{"compound": "trigonal Na2ThP2", "space_group": "P-3m1", "system": "under uniaxial strain of +3% in the [0001] direction", "method": "DFT (r2SCAN)", "lowest zone-center optical phonon frequency (negative if imaginary) [cm⁻¹]": 116.1, "direction-averaged optical dielectric constant": 8.082, "long-wavelength index of refraction (isotropic average)": 2.843}
{"compound": "tetragonal WPtAg", "space_group": "P4/nmm", "system": "biaxially strained by +2.4% in the (001) plane", "method": "DFT-PBEsol", "remark": "without LO-TO splitting", "highest optical phonon frequency at Γ [cm⁻¹]": 215}
{"compound": "orthorhombic YAgSSe", "space_group": "Cmm2", "method": "DFT-PBEsol", "theoretical min. direct gap [eV]": 0.931}
{"compound": "rhombohedral CaIn2TiO6", "space_group": "R3", "system": "at 9 GPa", "method": "DFT (r2SCAN)", "remark": "without LO-TO splitting", "highest optical phonon frequency at Γ [cm⁻¹]": 685}